DFT results

- Bi3In4S10 in P-1, F_S, 2i site at (0.38, 0.46, 0.67), under the growth conditions most favorable for the defect: r2SCAN with HSE06 band edges (remark: further charges may be stable) formation energy with Fermi level at valence band top (charge +1) -0.60 eV, formation energy with Fermi level at valence band top (charge -1) 2.35 eV
- MnIr0.75Al0.25 in P4/mmm, randomly substituted solid solution: DFT (r2SCAN) mean nearest neighbour distances (Mn–Al) 2.70 Å, mean nearest neighbour distances (Mn–Ir) 2.67 Å, mean nearest neighbour distances (Al–Al) 2.88 Å, mean nearest neighbour distances (Al–Ir) 2.67 Å, mean nearest neighbour distances (Ir–Ir) 2.76 Å
- Si, Ti_i: r2SCAN with HSE06 band edges (remark: further charges may be stable) unpaired electrons (charge +2) 2, unpaired electrons (charge +1) 3
- Sn3GeO8 in Immm: DFT (r2SCAN) nearest neighbours (Ge–O) 1.91 Å, nearest neighbours (Sn–O) 2.00 Å
- Sc2FeSi2 in C2/m, interchange of one Fe atom and one Si atom, charge: 0: DFT (r2SCAN) energy to exchange two nearby atoms 1.97 eV
- AuGaS2 in Cc, interstitial Au: DD-RSH-CAM transition level above valence band (+1/-1) 1.94 eV, transition level below conduction band (+1/-1) 0.66 eV, transition level above valence band (-1/-3) 2.56 eV, transition level below conduction band (-1/-3) 0.04 eV
- Sr in Fm-3m, (110) facet, half a layer of Sr termination above Sr: DFT (r2SCAN) tensile surface stress averaged over directions 0.2 N/m
- BaTeS3 in Pnma, F_S, position 8d, fractional coordinates 0.12, 0.51, 0.84, growth limit with the lowest E_form for this defect: r2SCAN+rVV10 with HSE06 band edges formation energy with Fermi level in mid gap 1.30 eV
- BaBi2O4 in C2/m, F_O, 4i site at (0.34, 0, 0.58), under the growth conditions most favorable for the defect: r2SCAN+rVV10 with HSE06 band edges formation energy with Fermi level at valence band top (charge +1) -1.90 eV, formation energy with Fermi level at valence band top (charge 0) 1.54 eV, formation energy with Fermi level at valence band top (charge -1) 4.62 eV
- KB21H18 in C2, V_H, on the 4c site with fractional coordinates (0.24, 0.78, 0.23): hybrid DFT (HSE06) transition level above valence band (+1/0) 3.02 eV, transition level below conduction band (+1/0) 2.40 eV, transition level above valence band (0/-1) 3.94 eV, transition level below conduction band (0/-1) 1.48 eV
- Cd0.364Zn0.636Se in P63mc, random alloy: hybrid DFT (HSE06) computed band gap with spin-orbit coupling 1.96 eV, computed gap bowing 0.42 eV
- CdGaAsS in R3m, Si_Ga, at the allowed chemical potentials that minimize its formation energy: r2SCAN with HSE06 band edges formation energy with Fermi level in mid gap 0.02 eV